First-principles data

compound; system; theory; remark; energy relative to the average O site (charge +2) [eV]
an O vacancy in amorphous InGaZnO4 (cooled at 3 K/ps); mean over O sites bonded to 2 In + 1 Ga; DFT (r2SCAN); "a learned potential made the glass; not checked against measurements"; -0.09